Simulation summary

| compound | symmetry | functional | remark | energy of mixing from Cs3TcO4 and Rb3TcO4 in the I-42m structure [meV/atom] |
|---|---|---|---|---|
| tetragonal CsO₄Rb₂Tc | I4̄2m | LDA | doubtful: it includes the strain energy of another functional's geometry | -9.317 |
| tetragonal Cs₂O₄RbTc | I4̄2m | r2SCAN | doubtful: the cell and its end members may not have kept one structure | 16.61 |